When Nb4MoS10 in R3m is calculated with r2SCAN+rVV10, the volume is 19.3 Å³ per atom.